DFT results

With TM, we obtain for a neutral Ti-on-In antisite in Ti3In (space group Pm-3n) (32-atom cell) an electronic density of states near the Fermi level (within about 0.4 eV) of 1.410 states/eV per atom.